Calculated properties

CaIrGe2 (space group Cmcm) by r2SCAN meta-GGA => shear modulus 37.7 GPa, Young's modulus 97.2 GPa, Poisson ratio 0.29, density 8.24 g/cm³, hydrostatic bulk modulus 67.9 GPa, universal anisotropy index 1.5
Zr2In5 (space group P4/mbm) by r2SCAN meta-GGA => shear modulus 49.2 GPa, Young's modulus 122 GPa, Poisson ratio 0.24, density 7.57 g/cm³, hydrostatic bulk modulus 77.8 GPa, universal anisotropy index 0.08